Calculated properties

AuCu2 (space group Immm, orthorhombic), in the Pd2Au lattice | hybrid DFT (HSE06) | calculated electronic band gap 0.00 eV
LaTaO4 (space group Cmc21), -1.2% biaxial strain in the (010) plane | DFT (r2SCAN) | longest center-to-vertex distance in the O coordination polyhedron 2.083 Å | strain perpendicular to the (010) plane 1.231 %